First-principles data

Formula  Space group  Theory  Result
Pt₄Ni₈Al₁₁Ga  I4/mmm  hybrid DFT (HSE06)  DOS within ~0.4 eV of EF 0.299 states/eV per atom
CaAlAsO  P63mc  SevenNet-l3i5 (machine-learned potential)  isotropic shear modulus μ (Hill approximation) 27.64 GPa; Hill Young's modulus EH 71.10 GPa; elastic constant C11 110.7 GPa; elastic constant C12 50.33 GPa; elastic constant C13 30.48 GPa; elastic constant C33 72.49 GPa